DFT results

When ZrO2 (phase not stated) is measured, the band gap is 5.8 eV. We ran PW91 on ferroelectric orthorhombic ZrO<sub>2</sub> and found that its calculated VBM–CBM gap is 3.94 eV. Experiment gives Si3N4 (Fd-3m) a band gap of 4.8 eV (c (cubic)). When γ-Si<sub>3</sub>N<sub>4</sub> [Fd-3m] is calculated with GLLB-SC, the calculated VBM–CBM gap is 5.87 eV. In the lab, NiSi (Pnma) shows a work function of 4.82 eV. When the (001) surface of MnP-type NiSi [Pnma] (11.2 Å film) is calculated with DFT-r2SCAN, the vacuum work function is 4.50 eV. We ran r2SCAN+D3(BJ) on NbW3Te8 [Pm] and found that its unit cell dimension a is 6.392 Å, its unit-cell edge length b is 3.528 Å and its lattice parameter c is 13.70 Å. We ran DFT (LDA) on a sheet of HfSnTe2Se2 (remark: doubtful) and found that its vacuum work function is 5.68 eV. When neutral V<sub>Ge</sub> (next to 1 C) in Ge<sub>3</sub>C [P6<sub>3</sub>mc] (supercell of 32 atoms, under carbon-rich conditions) is calculated with DFT (LDA) (remark: doubtful: it includes the strain energy of another functional's geometry), the formation energy E<sub>f</sub> is 1.36 eV. When neutral As<sub>P</sub> in Ga<sub>3</sub>As<sub>2</sub>P [I-4m2] (30-atom supercell, referenced to the pure elements) is calculated with DFT-PBE, the formation energy E<sub>f</sub> is 0.13 eV. When SnO2 (P42/mnm) is measured, the ionisation energy is 7.9 eV (valence band maximum relative to vacuum). When the (0001) facet of tin oxide (SnO<sub>2</sub>) [P3<sub>1</sub>21] (thickness t = 10.4 Å) is calculated with DFT-PBEsol, the ionisation energy is 7.38 eV.